[EAM (force field)] Al6 Cu1 Pt3 Ti2 (#65) (remark: doubtful: it relaxed to a cell whose proportions differ from the given one's by over 8%): GH = 42.31 GPa, Young's modulus E in the Hill approximation = 115.3 GPa, polycrystalline Poisson's ratio ν (Hill average) = 0.363, polycrystalline longitudinal sound velocity = 4.921 km s⁻¹, S-wave velocity of the polycrystalline material = 2.284 km s⁻¹, θD from the mean sound velocity = 307.4 K
[HSE06] S3 Se1 Sn1 V1 (#46) (remark: doubtful: the run may have ended in a false, metastable or unconverged electronic or spin state): largest atomic spin magnetic moment = 1.456 μ_B